Simulation summary

According to r2SCAN, SnAu2BaS5 [No. 20] has a ΔH_f of -0.76 eV atom⁻¹.
According to r2SCAN, defect chalcopyrite Al2ZnTe4 has a ρ_calc of 4.81 g/cm³, an E_hull (compound itself excluded from the hull) of -15 meV per atom and an E_coh of 3.11 eV atom⁻¹. Experiment gives it a density of 4.95 g/cm³ (defect chalcopyrite, structure assignment uncertain).
At the r2SCAN+U level, MnF [No. 63] shows a ΔH_f of -1.79 eV atom⁻¹.
At the r2SCAN level, Fe2SrAs2 [No. 139] shows a ρ_calc of 5.80 g/cm³, an E_hull (compound itself excluded from the hull) of -72 meV per atom, an E_coh of 4.02 eV atom⁻¹ and a density of states at the Fermi level of 0.08 per eV per atom. As measured, it has a density of 6.098 g/cm³ (ThCr2Si2 type, single crystal, 250 K, single-crystal x-ray diffraction).